Within r2SCAN+rVV10, LiAl2Se3I in Cm is found to have a static permittivity of 6.6.